First-principles data

r2SCAN run on Fe-Sn compound Fe3Sn7 (Im-3m, no. 229) finished: D_calc = 7.90 g/cm^3, cohesive energy = 3.45 eV/atom, electronic DOS g(EF) = 0.624 per eV per atom
r2SCAN run on niobium molybdenum oxide (Nb2MoO6) (P21/c, no. 14) finished: D_calc = 6.04 g/cm^3, cohesive energy = 6.50 eV/atom
r2SCAN run on barium nickel selenide (BaNi3Se4) (P-1, no. 2), NSP calculation finished: D_calc = 6.24 g/cm^3, cohesive energy = 4.02 eV/atom, electronic DOS g(EF) = 0.458 per eV per atom
r2SCAN+rVV10 run on HfP2Se6 (P-31c) finished: D_calc = 4.86 g/cm^3, cohesive energy = 3.91 eV/atom
r2SCAN run on Cu4Mn3FeIn8O20 (Pmm2, no. 25) finished: D_calc = 6.29 g/cm^3, energy relative to the most stable decomposition products = 20 meV/atom, cohesive energy = 4.60 eV/atom
r2SCAN+rVV10 run on indium tungsten oxide (InWO) (P-1, no. 2) finished: D_calc = 9.94 g/cm^3, energy relative to the most stable decomposition products = 78 meV/atom, cohesive energy = 5.63 eV/atom, electronic DOS g(EF) = 0.30 per eV per atom
r2SCAN run on strontium iron gold sulfide (Sr2FeAuS4) (Pmc21, no. 26) finished: D_calc = 4.44 g/cm^3, cohesive energy = 4.31 eV/atom
r2SCAN run on CaCuNiTe3 (P4/nmm) finished: D_calc = 5.42 g/cm^3, energy relative to the most stable decomposition products = 172 meV/atom, cohesive energy = 3.49 eV/atom, electronic DOS g(EF) = 0.53 per eV per atom
r2SCAN run on Ti-Nb-V-In compound TiNbVIn (P4/mmm, no. 123) finished: D_calc = 7.24 g/cm^3, energy relative to the most stable decomposition products = 43 meV/atom, cohesive energy = 4.68 eV/atom, electronic DOS g(EF) = 0.78 per eV per atom
r2SCAN run on Mn8Si (P21/m) finished: D_calc = 6.48 g/cm^3, energy relative to the most stable decomposition products = 35 meV/atom, cohesive energy = 3.48 eV/atom, electronic DOS g(EF) = 0.54 per eV per atom
r2SCAN+rVV10 run on CmPS3 (R-3c) finished: D_calc = 6.33 g/cm^3, energy relative to the most stable decomposition products = 327 meV/atom, cohesive energy = 4.37 eV/atom, electronic DOS g(EF) = 0.01 per eV per atom
r2SCAN run on TiTaMoAu (P4/nmm) finished: D_calc = 12.94 g/cm^3, cohesive energy = 5.67 eV/atom, electronic DOS g(EF) = 0.864 per eV per atom
r2SCAN+rVV10 run on Sb3Te7 (C2) finished: D_calc = 6.37 g/cm^3, energy relative to the most stable decomposition products = 7 meV/atom, cohesive energy = 2.68 eV/atom, electronic DOS g(EF) = 0.08 per eV per atom
r2SCAN run on strontium copper cobalt nitride (Sr2Cu3Co2N3) (P42/mmc, no. 131) finished: D_calc = 5.86 g/cm^3, energy relative to the most stable decomposition products = 154 meV/atom, cohesive energy = 4.13 eV/atom, electronic DOS g(EF) = 0.26 per eV per atom
r2SCAN run on CaIrAl2 (Cmcm) finished: D_calc = 5.90 g/cm^3, energy relative to the most stable decomposition products = 22 meV/atom, cohesive energy = 4.86 eV/atom, electronic DOS g(EF) = 0.43 per eV per atom
r2SCAN run on Y-Mg-Co compound YMgCo2 (P2/m, no. 10) finished: D_calc = 5.23 g/cm^3, energy relative to the most stable decomposition products = 19 meV/atom, cohesive energy = 3.92 eV/atom, electronic DOS g(EF) = 0.56 per eV per atom